{"formula": "4H-SiC", "sg": "No. 186", "case": "Mn_{Si}, 4H polytype, charge 0, spin 3/2, on the hexagonal site of Si, about C3v symmetry, nucleus: C with 3 Si at 1.84 to 1.85 Å and 1 Mn at 2.00 Å, 2.0 Å from the atom with the most spin", "xc": "r²SCAN on HSE06 geometries", "remark": "may be spin-contaminated; in a test radical the isotropic part was over 25% off the all-electron value", "isotropic HFCC for ¹³C [MHz]": 3.89, "dipolar ¹³C hyperfine coupling constant T (A∥ = a_iso + 2T) [MHz]": 3.30}
{"formula": "gaseous ZrH3(SH)", "case": "name: trihydrido(sulfanyl)zirconium", "xc": "ωB97M-V//ωB97X-D3(BJ)", "Zr(4d) character of the attached electron's orbital at the anion's equilibrium geometry [%]": 92, "fraction of the relaxed anion's excess-electron orbital outside the occupied free-atom shells [%]": 4, "r_rms of the extra electron's orbital in the relaxed anion [Å]": 1.6}